Crystal & Space group & Theory & Result \\
\hline
Cu2AlGaSSe3 & P1 & HSE06 hybrid DFT & computed smallest direct gap 1.988 eV; mh* (harmonic average over directions) 0.428 m_0 \\
Zr2ScRu3 & Immm & r2SCAN meta-GGA & density of states N(E) averaged over approximately EF ± 0.2 eV 0.625 states/eV per atom \\